Calculated properties

When a Ga atom (bonded to 5 O; to 4 O without the defect; 2.62 Å from the defect) at interstitial H (charge +1; as a hydroxyl; nearest metals In at 2.6 Å, Ga at 2.6 Å, In at 2.6 Å, Ga at 2.6 Å and In at 2.9 Å) in amorphous In-Ga-Zn oxide (In:Ga:Zn = 2:1:1) is calculated with r2SCAN (remark: not checked against measurements; a learned potential made the glass; includes a lasting rearrangement of the glass; without the cell's charged background, about 0.2 eV higher per unit of positive charge; with the core hole its sign may differ), the initial-state Ga 1s binding-energy shift (relative to its element's mean in the defect-free film) is 0.21 eV and the initial-state Ga 1s binding-energy shift (relative to the same atom without the defect) is 0.00 eV.